Calculated properties

At the r2SCAN+rVV10//rev-vdW-DF2 level, HCOO(ads) on Rh(211) (1.7 CH3C5H4/nm² preadsorbed) (in-plane cell area 1.78 nm²) (remark: the same calculation in rev-vdW-DF2 missed its lab check on clean surfaces; the layer has a lower arrangement that the search missed; the slab's lower magnetic state isn't used; the clean surface's cell may differ in width) shows a ΔE_ads relative to the clean surface (positive = weaker adsorption) of -0.12 eV.

At the optB88-vdW//rev-vdW-DF2 level, Si3H8* on NbSi2(10-12) (Si-terminated) with 16.3 F per nm² pre-adsorbed (in-plane cell area 1.53 nm²) (remark: the same calculation in rev-vdW-DF2 missed its lab check on clean surfaces; the surface itself rearranges; the layer rearranges into a lower form than its reference; it may split as it lands; an adsorbed state may be short-lived; the layer has a lower arrangement that the search missed; may include a further rebuilding of the surface; it binds differently on the clean surface) shows a ΔE_ads relative to the clean surface (positive = weaker adsorption) of 0.43 eV.